Simulation summary

Calculations on the etch step *NH2 + *NH → *N + NH3(g) (NH3 forming from NH2 and a neighbouring NH; once the site has reacted with 3 HF) on bare GaN(10-10) (0.99 nm² cell) with r²SCAN+rVV10 yield a change in the cell's outward dipole (at the transition state, from the surface before the step) of -0.11 e Å, a highest occupied level of the slab (after the step, with any gaseous product gone, relative to vacuum) of -7.65 eV, a lowest unoccupied level of the slab (after the step, with any gaseous product gone, relative to vacuum) of -5.90 eV and a change in the cell's outward dipole (after the step, with any gaseous product gone, from the surface before the step) of -0.38 e Å.
Calculations on the etch step (*Si)GeBr3 + HF(g) + H2O(g) → *SiH + GeBr3F(g) + H2O(g) (HF breaking the last Ge-Si back bond, with H2O as the proton's relay) on Si(111) with a monolayer of H (one on each outermost Si atom) (1.15 nm² supercell) with r²SCAN+rVV10 yield a change in the cell's outward dipole (at the transition state, from the surface before the step) of 0.09 e Å, a Hirshfeld charge of the reacting Si atom (at the transition state) of 0.01 e, a Hirshfeld charge of the reacting Ge atom (at the transition state) of 0.34 e, a Hirshfeld charge of the reacting F atom (at the transition state) of -0.21 e, a Hirshfeld charge of the reacting O atom (at the transition state) of -0.13 e and a change in the cell's outward dipole (after the step, with any gaseous product gone, from the surface before the step) of 0.38 e Å.
Calculations on the etch step (*O)3SiF + HCl(g) → (*O)2SiClF + *OH (HCl breaking the Si-O back bond) on (101)-oriented SiO₂ in the alpha-cristobalite phase with 4.9 surface F atoms per nm² (1.63 nm² supercell) with r²SCAN+rVV10 yield a change in the cell's outward dipole (with the products adsorbed, from the surface before the step) of 0.21 e Å.
Calculations on the etch step (*N)2(*NH)Sn(NH2) + HCl(g) → (*N)2(*NH)SnCl + NH3(g) (HCl replacing NH2; Sn in place of the reacting Si atom) on β-Si₃N₄(0001) (NH₂: 6.0 nm⁻², NH: 6.0 nm⁻²) (1.50 nm² supercell) with r²SCAN+rVV10 (remark: the saddle covers only a later part of the step) yield a change in the cell's outward dipole (at the transition state, from the surface before the step) of -0.18 e Å.
With r²SCAN+rVV10, we obtain for the etch step (*Ge)(*GeH)2GeH + HF(g) → (*Ge)(*GeH)GeHF + *GeH2 (HF breaking the Ge-Ge chain bond) on Ge(110) with a monolayer of H (one on each outermost Ge atom) (1.36 nm² supercell) a change in the cell's outward dipole (at the transition state, from the surface before the step) of -0.15 e Å, a Hirshfeld charge of the reacting F atom (at the transition state) of -0.14 e, a Hirshfeld charge of the reacting H atom (at the transition state) of 0.05 e and a change in the cell's outward dipole (with the products adsorbed, from the surface before the step) of -0.13 e Å.
With r²SCAN+rVV10, we obtain for the etch step (*Ge)2(*GeF)SiF + HF(g) → (*Ge)(*GeF)SiF2 + *GeH (HF breaking the Si-Ge back bond) on F-covered Si₀.₅Ge₀.₅(100) surface (2×1, 1 F on each dimer atom) (attack on the 2.38 Å bond of the Si with pre-reaction bonds to F (1.59 Å) and Ge (2.38, 2.38, 2.46 Å), in a cell of 1.22 nm²) (remark: one random arrangement of the alloy) a change in the cell's outward dipole (at the transition state, from the surface before the step) of 0.11 e Å, a Hirshfeld charge of the reacting Ge atom (at the transition state) of -0.07 e, a Hirshfeld charge of the reacting Si atom (at the transition state) of 0.28 e, a Hirshfeld charge of the reacting F atom (at the transition state) of -0.03 e, a Hirshfeld charge of the reacting H atom (at the transition state) of 0.11 e and a change in the cell's outward dipole (with the products adsorbed, from the surface before the step) of 0.01 e Å.
Calculations on the reaction InCH3(g) → InCH3* (adsorption of a growth species) on bare AlN(112̄0) (1.07 nm² surface cell) with r²SCAN+rVV10 yield a change in the cell's outward dipole (with the molecule adsorbed, from the slab before adsorption) of 0.19 e Å.